DFT results

C15b Laves phase CaMgNi₄ | WC | D(E) averaged from about 0.2 eV below to about 0.2 eV above E_F: 1.074 states/eV per atom
hexagonal FePdNi (space group P6̄m2, no. 187) | r²SCAN+rVV10 | D(E) averaged from about 0.2 eV below to about 0.2 eV above E_F: 0.766 states/eV per atom | avg. Fermi velocity v_F: 3.711 10⁵ m/s | spin polarization around the Fermi energy: -67.72 % | largest single-site spin moment (m_max): 3.133 μ_B
rhombohedral Hf₄Co₂Cu (space group R3̄m, no. 166), uniaxially strained by +1.2% along [0001] | optB88-vdW | D(E) averaged from about 0.2 eV below to about 0.2 eV above E_F: 1.018 states/eV per atom
1T-vanadium diselenide | rMGGAC | D(E) averaged from about 0.2 eV below to about 0.2 eV above E_F: 0.545 states/eV per atom | avg. Fermi velocity v_F: 1.103 10⁵ m/s | spin polarization around the Fermi energy: 89.17 % | largest single-site spin moment (m_max): 1.391 μ_B
hexagonal MoCo₇ (space group P6̄m2, no. 187) | r²SCAN (remark: doubtful) | D(E) averaged from about 0.2 eV below to about 0.2 eV above E_F: 1.061 states/eV per atom | spin polarization around the Fermi energy: -27.31 % | isotropic shear modulus μ (Hill approximation): 83.88 GPa | modulus of elasticity (Hill average): 221.6 GPa | elastic stiffness c11: 359.7 GPa | elastic stiffness c12: 204.3 GPa
orthorhombic Cu₂Pd₂In₃Sn (space group Pmm2, no. 25) | MS-PBEl | D(E) averaged from about 0.2 eV below to about 0.2 eV above E_F: 0.357 states/eV per atom
tetragonal Ni₃AlGe₂ (space group P4/mmm, no. 123), at a pressure of 2.5 GPa | PBEsol | D(E) averaged from about 0.2 eV below to about 0.2 eV above E_F: 0.387 states/eV per atom
InCuFe2S4 (space group I-42m), +1.5% biaxial strain in the (001) plane | vdW-DF2 | D(E) averaged from about 0.2 eV below to about 0.2 eV above E_F: 0.804 states/eV per atom | largest single-site spin moment (m_max): 2.610 μ_B
tetragonal Lu₂IrCo (space group P4/mmm, no. 123), at a pressure of 10 GPa | PBEsol (remark: doubtful: the k-mesh, or the interpolation on it, may be too coarse) | D(E) averaged from about 0.2 eV below to about 0.2 eV above E_F: 0.406 states/eV per atom
monoclinic TiRh₂Al₅ (space group Cm, no. 8) | HSE06 | D(E) averaged from about 0.2 eV below to about 0.2 eV above E_F: 0.368 states/eV per atom
cubic RuPtP (space group F4̄3m, no. 216), (110) in-plane biaxial strain of -1% | r²SCAN | D(E) averaged from about 0.2 eV below to about 0.2 eV above E_F: 0.324 states/eV per atom | avg. Fermi velocity v_F: 8.911 10⁵ m/s | E(ε) − E(0): 3.447 meV per atom | mean in-plane normal stress in the tension-positive convention: -3.896 GPa
cubic CaMgPt₄ (space group F4̄3m, no. 216) | HSE06 | D(E) averaged from about 0.2 eV below to about 0.2 eV above E_F: 0.508 states/eV per atom
tetragonal cuprous oxide (space group P4₂/mnm, no. 136) | LDA | D(E) averaged from about 0.2 eV below to about 0.2 eV above E_F: 0.104 states/eV per atom
orthorhombic Sc₂PSe (space group Pmmn, no. 59), (001) in-plane biaxial strain of -0.75% | r²SCAN | D(E) averaged from about 0.2 eV below to about 0.2 eV above E_F: 0.322 states/eV per atom | E(ε) − E(0): 1.376 meV per atom | mean in-plane normal stress in the tension-positive convention: -1.543 GPa
L12-ordered CoPt₃, uniaxially strained by -1% along [001] | r²SCAN | D(E) averaged from about 0.2 eV below to about 0.2 eV above E_F: 0.798 states/eV per atom | avg. Fermi velocity v_F: 4.230 10⁵ m/s | spin polarization around the Fermi energy: -16.87 % | largest single-site spin moment (m_max): 2.203 μ_B; vs measured: unstrained CoPt3 (Cu3Au type, Pm-3m): ordered moment 1.64 μB (for Co, atomically ordered)
trigonal HfTi₂SSe₅ (space group P3m1, no. 156) | r²SCAN | D(E) averaged from about 0.2 eV below to about 0.2 eV above E_F: 0.150 states/eV per atom
tetragonal La₂Ni₄AlSi₃ (space group P4̄m2, no. 115) | r²SCAN | D(E) averaged from about 0.2 eV below to about 0.2 eV above E_F: 0.676 states/eV per atom
monoclinic IrHgSe₄ (space group P2/m, no. 10), lattice parameters set to IrHgS₄ values | HSE06 | D(E) averaged from about 0.2 eV below to about 0.2 eV above E_F: 0.328 states/eV per atom
monoclinic PdNb₂S₆ (space group C2/m, no. 12), uniaxially strained by +2% along [010] | r²SCAN+rVV10 | D(E) averaged from about 0.2 eV below to about 0.2 eV above E_F: 0.107 states/eV per atom
trigonal Ag₈Li (space group P3̄m1, no. 164) | LDA | D(E) averaged from about 0.2 eV below to about 0.2 eV above E_F: 0.277 states/eV per atom
tetragonal plutonium monoantimonide (space group P4/mmm, no. 123) | WC | D(E) averaged from about 0.2 eV below to about 0.2 eV above E_F: 2.381 states/eV per atom | avg. Fermi velocity v_F: 1.344 10⁵ m/s | spin polarization around the Fermi energy: 80.78 % | largest single-site spin moment (m_max): 4.974 μ_B; vs measured: PuSb (Fm-3m): ordered moment 0.63 μB (for Pu)
hexagonal V₄C₂SnPb (space group P6̄m2, no. 187) | SCAN+rVV10 (remark: doubtful: the average over energy may be far from the value at the Fermi level itself, and can even change the other way) | D(E) averaged from about 0.2 eV below to about 0.2 eV above E_F: 0.571 states/eV per atom
trigonal InScPt₂Ga₂ (space group P3̄m1, no. 164), at a pressure of 7.5 GPa | revTPSS | D(E) averaged from about 0.2 eV below to about 0.2 eV above E_F: 0.422 states/eV per atom
cubic K₂TaBr₆ (space group Fm3̄m, no. 225), uniaxially strained by +1.2% along [110] | HSE06 (remark: doubtful: the cell isn't fully relaxed) | D(E) averaged from about 0.2 eV below to about 0.2 eV above E_F: 0.538 states/eV per atom | E(ε) − E(0): -3.704 meV per atom | uniaxial stress (+ tensile, − compressive): 0.480 GPa
hexagonal niobium monosulfide (space group P6̄m2, no. 187), uniaxially strained by -0.75% along [11̄00] | r²SCAN | D(E) averaged from about 0.2 eV below to about 0.2 eV above E_F: 0.597 states/eV per atom | avg. Fermi velocity v_F: 5.813 10⁵ m/s | E(ε) − E(0): 0.650 meV per atom | uniaxial stress (+ tensile, − compressive): -1.851 GPa
Pt4Pd5 (space group I4/mmm), at 4 GPa | mTASK | D(E) averaged from about 0.2 eV below to about 0.2 eV above E_F: 1.248 states/eV per atom
CrB-type tantalum monoboride | HSE06 | D(E) averaged from about 0.2 eV below to about 0.2 eV above E_F: 0.183 states/eV per atom | avg. Fermi velocity v_F: 7.574 10⁵ m/s
cubic LuPt₂Al (space group Fm3̄m, no. 225), lattice parameters set to ScPt₂Al values | HSE06 | D(E) averaged from about 0.2 eV below to about 0.2 eV above E_F: 0.326 states/eV per atom | avg. Fermi velocity v_F: 9.817 10⁵ m/s
tetragonal PbSn₂ZnTe₄ (space group P4mm, no. 99), at a pressure of 4 GPa | HSE06 | D(E) averaged from about 0.2 eV below to about 0.2 eV above E_F: 0.116 states/eV per atom
orthorhombic NiAuSn₈ (space group C222, no. 21) | PBEsol | D(E) averaged from about 0.2 eV below to about 0.2 eV above E_F: 0.396 states/eV per atom | isotropic shear modulus μ (Hill approximation): 25.78 GPa | modulus of elasticity (Hill average): 68.54 GPa | Poisson's ratio from the Hill-averaged bulk and shear moduli: 0.330 | longitudinal wave velocity of the polycrystalline aggregate: 3.468 km/s | polycrystalline transverse sound velocity: 1.749 km/s
rhombohedral Ga₂STe₂ (space group R3̄m, no. 166) | r²SCAN+rVV10 | D(E) averaged from about 0.2 eV below to about 0.2 eV above E_F: 0.349 states/eV per atom
cubic ZnIr₂Ge (space group Fm3̄m, no. 225) | PBEsol+SOC | D(E) averaged from about 0.2 eV below to about 0.2 eV above E_F: 0.397 states/eV per atom